Formula	Space group	Case	Method	Result
rhombohedral AgLaMgPd	R3m, No. 160	-	DFT (PBEsol)	density of states within about 0.2 eV of the Fermi energy 0.555 states/eV per atom; mean Fermi velocity ⟨vF⟩ 5.216 10⁵ m/s; VRH shear modulus G 26.96 GPa; E_VRH 71.34 GPa; C11 110.3 GPa; C12 53.68 GPa
tetragonal LaMg2Pt2	P4/mmm, No. 123	-	MS2	density of states within about 0.2 eV of the Fermi energy 0.511 states/eV per atom
SnVS4	R3m	-	optB88-vdW	density of states within about 0.2 eV of the Fermi energy 0.435 states/eV per atom; electron spin polarization in an energy window around EF -26.36 %; largest local spin magnetic moment μ_spin 1.031 μB
orthorhombic CaGePt	Imm2, No. 44	at 3 GPa	DFT (PBEsol)	density of states within about 0.2 eV of the Fermi energy 0.359 states/eV per atom